Computed values

| Crystal | Symmetry | Functional | Theoretical bandgap energy [eV] |
|---|---|---|---|
| orthorhombic WTeMo2O12 | Imm2, orthorhombic | WC | 1.14 |